| crystal | system | functional | remark | result |
|---|---|---|---|---|
| wurtzite AlN | phosphorus substituting for aluminum, charge -1, spin 1/2, about Cs symmetry, nucleus: Al with 4 N at 1.87 to 1.90 Å, 5.81 Å from the atom with the most spin, mean of 2 alike | DFT-HSE06 | this charge is never the stable one; rough, as it's sensitive to the k-mesh; the isotropic part lacks core polarization | a_iso(²⁷Al) 6.60 MHz; ²⁷Al anisotropic hyperfine constant b (A∥ = a + 2b) 0.22 MHz |
| c-In2O3 | bromine substituting for oxygen, lowest-energy structure taken separately for each charge | DFT-HSE06 | the supercell may bias an open shell's anisotropy; not checked against measurements | biaxial strain coefficient of the defect formation energy ((001) plane, tensile positive), lowest value over all orientations, charge state +2, Fermi energy at the valence-band edge -245 meV/%; largest (most positive) strain derivative of the formation energy among defect orientations, (001) biaxial tension, charge state +2, Fermi level at the valence band maximum -99 meV/%; strain sensitivity of the defect formation energy under [110] uniaxial tensile stress, signed minimum over orientations (q = +2, Fermi level at VBM) -121 meV/%; max. dE_f/dε over orientations (uniaxial stress ∥ [110], tensile ε > 0, q = +2, E_F = E_VBM) -26 meV/% |
| reaction Ti(CH3)2Cp2(g) + 3 [Al(CH3)2Cl]2(g) + 13/2 H2(g) → Al3Ti(s) + 3 Al(CH3)Cl2(g) + 2 CpH(g) + 11 CH4(g) | - | rev-vdW-DF2 | this method missed its lab check, putting depositions too far uphill | reaction energy from total electronic energies -2.68 eV; reaction Gibbs energy at 200 °C with all gaseous species at partial pressures of 1 bar -5.42 eV; reaction Gibbs energy at 300 °C with all gaseous species at partial pressures of 1 bar -6.14 eV; reaction Gibbs energy at 400 °C with all gaseous species at partial pressures of 1 bar -6.81 eV |
| amorphous HfO2 with 6.7 OH per nm² | surface Hf atom (bonded to 6 O, and to N of the adsorbate; 3.8 Å below the adsorbate-free surface's top heavy atom) beside intact adsorbed benzotriazole, coverage 0.84 per nm² | PBEsol ΔSCF on r2SCAN+rVV10 geometries | its lab check passed, but had no case like this; one small patch, and a learned potential made the glass; its calibration, in a metal, may not carry over; less sure for a transition metal in a compound | Hf 4f7/2 core-level binding energy (CLBE, from the surface's pre-adsorption vacuum level, aligned to one measured peak) 19.94 eV |